Task: estimate the PET-OMat-S+D3(BJ) (machine-learned potential) result for HgZnS2 [P3m1] (-2% uniaxial strain along [11-20]).
Answer: ΔE vs. the undeformed cell 1.486 meV per atom and stress along the uniaxial loading direction (positive for tension) -1.083 GPa

Q: What does DFT (LDA) give for NaZnAs [P4/nmm] (+0.75% biaxial strain in the (001) plane)?
A: The ΔE vs. the undeformed cell is 0.816 meV per atom and the average of the two in-plane principal stresses (tension taken as positive) is 0.875 GPa.

Task: estimate the DFT-PBE result for TlGaTe2 [I4/mcm] (-4.5% uniaxial strain along [001]).
Answer: ΔE vs. the undeformed cell 11.00 meV per atom and stress along the uniaxial loading direction (positive for tension) -2.416 GPa

Q: What does Tersoff (force field) give for alpha-quartz SiO2 (-2.4% biaxial strain in the (0001) plane)?
A: The ΔE vs. the undeformed cell is 5.261 meV per atom and the average of the two in-plane principal stresses (tension taken as positive) is -2.586 GPa.

Q: What does PET-OMat-S (machine-learned potential) give for BaMnPAs [I4/mmm] (+0.8% biaxial strain in the (110) plane)?
A: The ΔE vs. the undeformed cell is 1.301 meV per atom and the average of the two in-plane principal stresses (tension taken as positive) is 1.133 GPa.

Q: What does MACE-MPA-0 (machine-learned potential) give for La2Ni2I [P-6m2] (-1.5% biaxial strain in the (11-20) plane)?
A: The ΔE vs. the undeformed cell is 1.874 meV per atom and the average of the two in-plane principal stresses (tension taken as positive) is -0.754 GPa.

Q: What does PET-OMat-S (machine-learned potential) give for Co4GeSi3 [R3] (+2.4% shear strain between [0001] and [11-20])?
A: The ΔE vs. the undeformed cell is 1.945 meV per atom and the σ_shear is 2.327 GPa.

Task: estimate the DFT-PBEsol result for matlockite-type BaFBr (+2.4% uniaxial strain along [110], other dimensions held).
Answer: ΔE vs. the undeformed cell 2.602 meV per atom and stress along the uniaxial loading direction (positive for tension) 1.613 GPa

Task: estimate the MACE-MPA-0 (machine-learned potential) result for In2GaAlO6 [Cm] (+2% biaxial strain in the (001) plane).
Answer: ΔE vs. the undeformed cell 5.945 meV per atom and average of the two in-plane principal stresses (tension taken as positive) 3.914 GPa

Q: What does DFT-PBEsol give for Ga2Al5As7 [C2] (+3% biaxial strain in the (100) plane, other dimensions held) (remark: doubtful)?
A: The ΔE vs. the undeformed cell is 19.86 meV per atom.

Q: What does CHGNet 0.3.0 (machine-learned potential) give for Ba2Ti2Fe2As4O [I4/mmm] (+1.2% biaxial strain in the (001) plane)?
A: The ΔE vs. the undeformed cell is 1.631 meV per atom and the average of the two in-plane principal stresses (tension taken as positive) is 0.946 GPa.

Q: What does DFT-PBEsol give for HgTe [F-43m] (+4.5% shear strain between [110] and [001])?
A: The ΔE vs. the undeformed cell is 4.387 meV per atom and the σ_shear is 0.931 GPa.

Task: estimate the PET-OMat-S (machine-learned potential) result for CdMnAsCl [R3m] (-1% biaxial strain in the (10-10) plane) (remark: not the ground state).
Answer: ΔE vs. the undeformed cell 0.622 meV per atom and average of the two in-plane principal stresses (tension taken as positive) -0.344 GPa

Task: estimate the DFT-PBEsol result for YGa3O6 [R3] (-3% biaxial strain in the (0001) plane, other dimensions held) (remark: doubtful: it includes the strain energy of another functional's geometry).
Answer: ΔE vs. the undeformed cell 3.999 meV per atom

Task: estimate the PET-OMAD-S (machine-learned potential) result for Al2B3N5 [C2] (+3% biaxial strain in the (001) plane, other dimensions held).
Answer: ΔE vs. the undeformed cell 26.97 meV per atom and average of the two in-plane principal stresses (tension taken as positive) 18.02 GPa

Q: What does MACE-MPA-0 (machine-learned potential) give for rock-salt CaS [Fm-3m] (+6.75% shear strain between [110] and [001])?
A: The ΔE vs. the undeformed cell is 10.73 meV per atom and the σ_shear is 2.178 GPa.

Task: estimate the DFT-PBEsol result for Pb2ZrTiO6 [Pmm2] (-4.5% uniaxial strain along [010]).
Answer: ΔE vs. the undeformed cell 13.75 meV per atom and stress along the uniaxial loading direction (positive for tension) -6.258 GPa

Q: What does DFT-PBEsol give for GeSi2O6 [C222] (+0.5% uniaxial strain along [100])?
A: The ΔE vs. the undeformed cell is 0.113 meV per atom and the stress along the uniaxial loading direction (positive for tension) is 0.592 GPa.

Task: estimate the DFT-PBE result for Al6SiGe [P-6m2] (+3% uniaxial strain along [1-100]) (remark: doubtful).
Answer: ΔE vs. the undeformed cell 2.938 meV per atom

Task: estimate the DFT (LDA) result for MgZnO2 [P4/mmm] (-1% uniaxial strain along [100]).
Answer: ΔE vs. the undeformed cell 0.799 meV per atom and stress along the uniaxial loading direction (positive for tension) -2.865 GPa

Task: estimate the DFT-PBE result for HfSi2O6 [C222] (+2% uniaxial strain along [010], other dimensions held).
Answer: ΔE vs. the undeformed cell 2.934 meV per atom and stress along the uniaxial loading direction (positive for tension) 2.733 GPa

Task: estimate the PET-OMat-S+D3(BJ) (machine-learned potential) result for BaLaBiCl8 [C2] (+1% uniaxial strain along [010]).
Answer: ΔE vs. the undeformed cell 0.516 meV per atom and stress along the uniaxial loading direction (positive for tension) 0.631 GPa

Q: What does SevenNet-l3i5 (machine-learned potential) give for Pt2Pd2GeSi3 [Pm] (-2.25% uniaxial strain along [010])?
A: The ΔE vs. the undeformed cell is 1.383 meV per atom and the stress along the uniaxial loading direction (positive for tension) is -1.236 GPa.

Task: estimate the DFT (LDA) result for a nanosheet of PtAsF (+0.75% uniaxial strain in its plane, at right angles to a shortest lattice vector).
Answer: ΔE vs. the undeformed cell 0.239 meV per atom and uniaxial stress (tension positive) 0.300 N/m

Task: estimate the GFN1-xTB (tight binding) result for cubic Ti2C (+1% biaxial strain in the (001) plane, other dimensions held).
Answer: ΔE vs. the undeformed cell 4.379 meV per atom and average of the two in-plane principal stresses (tension taken as positive) 4.364 GPa

Task: estimate the DFT-PBE result for a sheet of C (+3.2% biaxial strain in its plane).
Answer: ΔE vs. the undeformed cell 64.39 meV per atom and mean in-plane stress (σ_xx + σ_yy)/2 (negative in compression) 11.41 N/m

Q: What does PET-OMat-S (machine-learned potential) give for rhodochrosite (MnCO3) [R-3c] (-1% biaxial strain in the (0001) plane)?
A: The ΔE vs. the undeformed cell is 1.551 meV per atom and the average of the two in-plane principal stresses (tension taken as positive) is -2.262 GPa.

Task: estimate the DFT (LDA) result for a nanosheet of CdI2 (-1% biaxial strain in its plane).
Answer: ΔE vs. the undeformed cell 1.317 meV per atom and mean in-plane stress (σ_xx + σ_yy)/2 (negative in compression) -0.426 N/m

Task: estimate the r2SCAN+D3(BJ) result for MgSnN2 [P3m1] (-3% biaxial strain in the (0001) plane).
Answer: ΔE vs. the undeformed cell 24.14 meV per atom and average of the two in-plane principal stresses (tension taken as positive) -9.696 GPa

Task: estimate the PET-OMAD-S (machine-learned potential) result for Li4NCl [R-3m] (-3% biaxial strain in the (0001) plane).
Answer: ΔE vs. the undeformed cell 8.280 meV per atom and average of the two in-plane principal stresses (tension taken as positive) -3.746 GPa

Q: What does DFT-PBE give for cubic perovskite BaTiO3 (+0.75% biaxial strain in the (110) plane)?
A: The ΔE vs. the undeformed cell is 1.555 meV per atom and the average of the two in-plane principal stresses (tension taken as positive) is 2.499 GPa.

Task: estimate the EAM (force field) result for TaMo5 [Cmmm] (-1% biaxial strain in the (001) plane).
Answer: ΔE vs. the undeformed cell 4.441 meV per atom and average of the two in-plane principal stresses (tension taken as positive) -4.479 GPa